Simulation summary

LaSbO<sub>4</sub> (Pbcn, orthorhombic), (010) face, 12.9 Å film by PBE+D3 -> ionisation energy 5.08 eV